At the DFT-r2SCAN level, Ca3Mg (Pm-3m) shows a formation energy of -0.01 eV per atom. At the WC level, MnNiPtAl (F-43m) shows a net magnetic moment of 1.04 μB per atom.